DFT results

| compound | system | functional | remark | IR intensity per cell summed over both in-plane directions [km/mol] |
|---|---|---|---|---|
| (110)-oriented silicon with hydrogen surface termination outside the reaction site | band of the bend of SiH bonded to three Si (8 modes per cell) at the reacting site after the step SiHCl3(g) → SiCl3* + H* (at two bonded surface atoms (bare Si and bare Si)), supercell cross-section 1.3 nm² | GGA-PBEsol | not checked against measurements; the product may have lower forms; rough, from few k-points | 2100 |